Simulation summary

formula, case, theory, remark, Ga-Cl distance at the transition state (a bond that the reaction forms) [Å], Cl-H distance at the transition state (a bond that the reaction breaks) [Å], lower bound on the transition state's imaginary frequency [cm-1]
"GaN(0001), with three Cl for every four top Ga atoms", "etch step *GaCl + HCl(g) → *GaCl-Cl + H (on 1 N), where Cl is shared with Ga and Ga (HCl splitting its H-Cl bond), at a site where one Ga atom starts bonded to N at 1.94, N at 1.95, N at 1.97, Cl at 2.17 Å, 1.05 nm² cell", r²SCAN+rVV10, the polar slab has an unscreened field; the saddle covers only a later part of the step, 2.98, 1.51, 921